DFT results

compound & symmetry & method & elastic shear modulus [GPa] & elastic modulus (E) [GPa] & lateral contraction ratio ν & mass density [g/cc] & bulk modulus [GPa] & A^U \\
\hline
Y3RuSn3 & C2/m & r²SCAN & 36.4 & 94.9 & 0.30 & 6.84 & 81.1 & 0.44 \\
hexagonal HfV$_{6}$P$_{4}$ & #187 & r²SCAN & 87.2 & 226 & 0.30 & 6.79 & 184 & 0.50 \\
monoclinic Cu(SeO$_{2}$)$_{2}$(AsF$_{6}$)$_{2}$ & #5 & r²SCAN & 8.2 & 21.3 & 0.31 & 3.65 & 17.8 & 1.2 \\
orthorhombic Zr$_{5}$Ru$_{6}$Zn & #71 & r²SCAN & 86.4 & 226 & 0.31 & 9.38 & 193 & 0.14 \\